DFT results

amorphous multicomponent oxide with In, Ga and Zn cations in a mole ratio of 1:4:1, O atom (bonded to 2 Ga and 1 Zn at 1.83 to 1.88 Å), quenched, defect-free, sample ID 4 / HSE06 on r2SCAN geometries (remark: such values missed their lab check; a learned potential made the glass) / ¹⁷O quadrupolar coupling constant C_Q 5.07 MHz
amorphous multicomponent oxide with In, Ga and Zn cations in a mole ratio of 1:1:2, O atom (bonded to 4 In; 3.26 Å from the defect) at interstitial H (charge +1; as a hydroxyl; nearest metals In at 2.7 Å, In at 2.8 Å, Zn at 2.9 Å, Zn at 2.9 Å and Ga at 3.1 Å) / LAK on r2SCAN geometries (remark: such values missed their lab check; a learned potential made the glass) / ¹⁷O quadrupolar coupling constant C_Q -3.35 MHz
amorphous Ga-Zn oxide (Ga:Zn = 2:1), O atom (bonded to 2 Ga and 1 Zn; to 2 Ga without the defect; 3.38 Å from the defect) at an O vacancy (charge +2; the missing O was bonded to 2 Ga and 1 Zn; nearest metals Ga at 2.0 Å, Ga at 2.4 Å, Zn at 2.9 Å, Ga at 3.0 Å and Zn at 3.7 Å) / r2SCAN (remark: such values missed their lab check; a learned potential made the glass; includes a lasting rearrangement of the glass) / ¹⁷O quadrupolar coupling constant C_Q 4.07 MHz / EFG asymmetry parameter η 0.11
amorphous multicomponent oxide with In, Ga and Zn cations in a mole ratio of 5:1:3, O atom (bonded to 2 In, 1 Ga and 1 Zn at 2.01 to 2.15 Å), quenched, defect-free, sample ID 6 / HSE06 on r2SCAN geometries (remark: such values missed their lab check; a learned potential made the glass) / ¹⁷O quadrupolar coupling constant C_Q 2.23 MHz
amorphous Ga-Zn oxide (Ga:Zn = 5:1), O atom (bonded to 3 Ga; to 2 Ga and 1 Zn without the defect; 2.67 Å from the defect) at interstitial H (charge -1; as H on metal; nearest metals Ga at 1.5 Å, Zn at 2.2 Å, Ga at 2.7 Å, Ga at 3.0 Å and Ga at 3.3 Å) / HSE06 on r2SCAN geometries (remark: such values missed their lab check; a learned potential made the glass; usually not the lowest form at this charge; includes a lasting rearrangement of the glass; the sign means little, as η is near 1) / ¹⁷O quadrupolar coupling constant C_Q 5.33 MHz
non-crystalline Ga2O3, O atom (bonded to 4 Ga at 1.92 to 2.24 Å), quenched, defect-free, sample ID 5 / HSE06 on r2SCAN geometries (remark: such values missed their lab check; a learned potential made the glass; the sign means little, as η is near 1) / ¹⁷O quadrupolar coupling constant C_Q 2.75 MHz
amorphous In-Ga-Zn oxide (In:Ga:Zn = 2:1:3), O atom (bonded to 2 In and 2 Zn at 2.06 to 2.17 Å), defect-free, quenched sample 7 / r2SCAN (remark: such values missed their lab check; a learned potential made the glass) / ¹⁷O quadrupolar coupling constant C_Q 3.37 MHz / EFG asymmetry parameter η 0.20
amorphous multicomponent oxide with In, Ga and Zn cations in a mole ratio of 3:1:2, O atom (bonded to 1 In, 1 Ga and 2 Zn; 2.86 Å from the defect) at interstitial H (charge -1; as a hydroxyl; nearest metals Ga at 2.3 Å, Zn at 2.6 Å, In at 2.7 Å, Ga at 2.8 Å and In at 2.8 Å) / r2SCAN (remark: such values missed their lab check; a learned potential made the glass; it may ionize in a larger cell; metals trap two of the electrons, and in HSE06 such forms are almost never as stable as charge +1) / ¹⁷O quadrupolar coupling constant C_Q 1.93 MHz / EFG asymmetry parameter η 0.73
amorphous multicomponent oxide with In, Ga and Zn cations in a mole ratio of 3:1:1, O atom (neighbours Zn at 2.06 Å (which has 4 O), In at 2.14 Å (6 O), In at 2.20 Å (5 O), In at 2.22 Å (5 O); 2.68 Å from the defect) at an O vacancy (charge +2; the missing O was bonded to 2 In and 2 Zn; nearest metals Zn at 2.2 Å, In at 2.5 Å, Zn at 2.6 Å, In at 2.7 Å and Zn at 3.6 Å) / r2SCAN (remark: such values missed their lab check; a learned potential made the glass; the sign means little, as η is near 1) / ¹⁷O quadrupolar coupling constant C_Q 1.26 MHz / EFG asymmetry parameter η 0.96
a-GaZnO (Ga:Zn = 1:1), O atom (bonded to 1 Ga and 2 Zn at 1.81 to 1.93 Å), quenched, defect-free, sample ID 3 / HSE06 on r2SCAN geometries (remark: such values missed their lab check; a learned potential made the glass; the sign means little, as η is near 1) / ¹⁷O quadrupolar coupling constant C_Q 4.96 MHz
amorphous In-Zn oxide (In:Zn = 1:5), O atom (bonded to 1 In and 3 Zn; 3.47 Å from the defect) at interstitial H (charge +1; as a hydroxyl; nearest metals Zn at 2.2 Å, Zn at 2.4 Å, Zn at 2.5 Å, Zn at 2.6 Å and Zn at 3.0 Å) / LAK on r2SCAN geometries (remark: such values missed their lab check; a learned potential made the glass; includes a lasting rearrangement of the glass) / ¹⁷O quadrupolar coupling constant C_Q 3.44 MHz
a-InGaO (In:Ga = 1:5), O atom (bonded to 1 In and 2 Ga; 3.67 Å from the defect) at interstitial H (charge +1; as a hydroxyl; nearest metals Ga at 2.3 Å, Ga at 2.6 Å, Ga at 2.8 Å, Ga at 2.8 Å and Ga at 2.8 Å) / LAK on r2SCAN geometries (remark: such values missed their lab check; a learned potential made the glass; the sign means little, as η is near 1) / ¹⁷O quadrupolar coupling constant C_Q -4.48 MHz